Computed values

According to r²SCAN+rVV10, the band of the O-H stretch of OH bonded to Hf (the 2nd highest in wavenumber of 3 such; one mode per cell) at the reacting site before the step Hf-O-H* + ZnEt2 → Hf-O-ZnEt* + C2H6 (earlier: HfCl4 binds at O-H and loses Cl as HCl, then H2O replaces the grafted group's Cl with OH, releasing HCl (three times)) on (101) surface of α-cristobalite SiO$_{2}$ with 4.9 Q³ silanols/nm² (supercell cross-section 1.6 nm²) has an average interatomic distance in the bonds that stretch of 0.959 angstrom and a bond-parallel Cartesian force constant k$_{∥}$ between the two bonded atoms of 51.2 eV/Å².
According to transition-state theory with Eckart tunneling on PW6B95-D3(BJ)//ωB97X-D3(BJ), the gas-phase ligand exchange SnCl4 + Ga(CH3)3 → Sn(CH3)Cl3 + Ga(CH3)2Cl (remark: not checked against measurements) has a log₁₀[k$_{∞}$(100 °C)/(cm³ molec⁻¹ s⁻¹)] of -17.4, a log₁₀[k$_{∞}$(200 °C)/(cm³ molec⁻¹ s⁻¹)] of -16.9, a log₁₀[k$_{∞}$(300 °C)/(cm³ molec⁻¹ s⁻¹)] of -16.5 and a log₁₀[k$_{∞}$(400 °C)/(cm³ molec⁻¹ s⁻¹)] of -16.2.
At the HSE06 level, interstitial Si near the interface of HfO2/SiO2 on Si(001) (2.5 Å into the amorphous HfO2 from interface 2, the first interface of SiO2 with HfO2, bonded to 1 Hf + 3 O at charge +2, bonded to 1 Hf + 3 O at charge 0) (remark: one site in one model) shows a total spin moment in charge state +1 of 1 μ_B, a shortest bond length of the Si atom, to O, charge state +1 of 1.710 angstrom, an IAO charge of the Si atom, charge state +1 of 0.94 e and a largest Hirshfeld atomic magnetic moment, on Hf, in charge state +1 of 0.41 μ_B.
At the HSE06-D3(BJ)//r²SCAN+rVV10 level, the reaction HfH3* + F* + H2(g) → HfH4* + HF(g) at a top Hf atom (originally bonded to 6 F) on amorphous HfF$_{4}$ model (1.39 nm^2 surface supercell) (remark: not checked against measurements; includes a rearrangement of the surface; one site of one small amorphous model) shows a ΔE$_{rxn}$ for the ligand-uptake step of 1.94 eV.
At the HSE06 on r²SCAN geometries level, an O atom (bonded to 2 Ga and 1 Zn; 3.14 Å from the defect) at interstitial H (charge +1; as a hydroxyl; nearest metals Ga at 2.4 Å, Ga at 2.5 Å, Zn at 2.8 Å, In at 3.4 Å and Zn at 3.5 Å) in amorphous In-Ga-Zn-O (In:Ga:Zn = 1:3:6) (remark: such values missed their lab check; a learned potential made the glass) shows an electric quadrupole coupling constant C_Q of the O-17 nucleus of 4.82 MHz.
At the rev-vdW-DF2//r²SCAN+rVV10 level, the reaction 1/2 Cl2(g) → Cl(surface) on ZrN (100) surface, bare before adsorption, with 4.8 × 10¹⁴ Cl atoms/cm² adsorbed (0.84 nm^2 surface supercell) (remark: not checked against measurements) shows an average reaction energy from zero to this coverage of -2.93 eV and a mean energy change of the reaction on going from 2.4 nm⁻² to this coverage of -2.81 eV.
At the r2SCAN level, an O atom (bonded to 4 In; 4.00 Å from the defect) at an O vacancy with one H 2.4 Å away (charge -1; as H on metal; the missing O was bonded to 2 In and 2 Zn; the metals nearest to the vacant site are In at 1.8 Å, Zn at 2.2 Å, In at 2.4 Å, Zn at 2.4 Å and Zn at 3.5 Å) in amorphous In-Zn oxide (In:Zn = 1:2) (remark: not checked against measurements; a learned potential made the glass; it may ionize in a larger cell; metals trap two of the electrons, and in HSE06 such forms are almost never as stable as charge +1; without the cell's charged background, about 0.2 eV higher per unit of positive charge; with the core hole its sign may differ) shows an initial-state chemical shift of the O 1s binding energy from its mean in the defect-free film of -0.55 eV and an initial-state O 1s core-level binding energy shift relative to the same atom in the defect-free structure of -0.20 eV.
According to rev-vdW-DF2, the reaction AlCl3* → AlCl2* + Cl* on Al/Ni-terminated NiAl(110) precovered with 1.2 iPr-amd per nm² (1.64 nm² cell, iPr-amd: N,N'-diisopropylacetamidinate) (remark: this method missed its lab check on clean surfaces' barriers; the barrier may be too high, as the path starts above the reactants' lowest state) has an E$_{TS}$ − E$_{IS}$, with the adsorbed reactant as initial state of 0.45 eV and a transition-state energy referenced to the vapor-phase reactant of -1.14 eV.
According to r²SCAN+rVV10, an N atom (in C8H24N4Ta; bonded to 2 C and Ta, and to Zn of the surface) of the adsorbed product of the step O-H* + Ta(NMe2)5 → O-Ta(NMe2)4* + HNMe2 on hydroxylated wurtzite ZnO(0001) (5.6 bridging OH/nm²) (θ = 0.92 nm⁻²) (remark: the slab has an unscreened polarization field; the product may have lower forms) has a d_N-C of 1.46 angstrom, a d_N-Ta of 2.38 angstrom, a length of the N-Zn bond to the substrate of 2.01 angstrom and a z coordinate relative to the highest non-hydrogen atom of the slab without adsorbate of 0.9 angstrom.
At the r2SCAN level, Ga_Al near the a-Al$_{2}$O$_{3}$/a-InGaZn$_{4}$O$_{7}$ interface (1.8 Å into the amorphous Al2O3 from interface 2, at a site bonded to 5 O, Fermi level at the VBM of amorphous InGaZn4O7, against α-Ga and fcc Al) (remark: one site in one model; not converged with the cell's size; not checked against measurements) shows a ΔE$_{f}$, charge state +2 of 3.61 eV.
According to RPBE//r²SCAN+rVV10, the reaction AsH2C(CH3)3(g) → AsHC(CH3)3* + H* (dissociative adsorption) at the two atoms of one dimer (bare As and bare As) on clean InAs(001)(2×4)-β2 (dimer in the top layer, surface cell of 2.96 nm²) (remark: not checked against measurements) has an E(product) − E(separated reactants) of 0.52 eV and a reaction energy for the lowest-energy site found, from separated reactants to product of 0.07 eV.
At the harmonic transition-state theory on optB88-vdW//rev-vdW-DF2 level, SiH$_{3}$CH$_{3}$* → SiH$_{2}$CH$_{3}$* + H* on Cl-precovered, Si-terminated tetragonal MoSi$_{2}$(112) (8.1 Cl/nm²) (cell cross-section 1.24 nm^2) (remark: the same calculation in rev-vdW-DF2 missed its lab check on clean surfaces' barriers; the surface itself rearranges; the layer has a lower arrangement that the search missed; the layer rearranges into a higher form than its reference, and a lower one may exist; may include a further rebuilding of the surface) shows a log10(k$_{f}$/s⁻¹) at 200 °C of -7.0, a log10(k$_{f}$/s⁻¹) at 300 °C of -3.7 and a log10(k$_{f}$/s⁻¹) at 400 °C of -1.3.